| Crystal | Space group | System | Functional | Remark | Result |
|---|---|---|---|---|---|
| SnSSe | Cc | [010] axis strained uniaxially by +1.6% | GGA-PBEsol | doubtful | direction-averaged hole mass m_h (harmonic mean) 0.451 m_e |
| Hf8O13 | R-3 | biaxial ε_∥ = -1.6%, (10-10) plane | GGA-PBEsol | doubtful | direction-averaged hole mass m_h (harmonic mean) 0.597 m_e |
| high tridymite (SiO2) | - | biaxial ε_∥ = +1%, (0001) plane | GGA-PBEsol | doubtful | direction-averaged hole mass m_h (harmonic mean) 1.488 m_e |
| Na4TeO5 | P-1 | (100)-plane biaxial strain: -3.6%, cell clamped out of plane | GGA-PBE | doubtful | direction-averaged hole mass m_h (harmonic mean) 7.672 m_e; strain energy per atom 17.07 meV/atom |
| Cu2GaAlO4 | P-3m1 | - | revPBE+D3(BJ) | doubtful | direction-averaged hole mass m_h (harmonic mean) 1.781 m_e |
| Sn2SSe3 | C2 | - | GGA-PBE | doubtful: it relaxed to a cell whose proportions differ from the given one's by over 8% | direction-averaged hole mass m_h (harmonic mean) 0.626 m_e |
| ScCu2InO4 | C2/m | biaxial ε_∥ = -1.5%, (010) plane | LDA+U | doubtful | direction-averaged hole mass m_h (harmonic mean) 2.371 m_e |
| Pb2SnTiO6 | I4mm | - | LDA | - | direction-averaged hole mass m_h (harmonic mean) 0.570 m_e |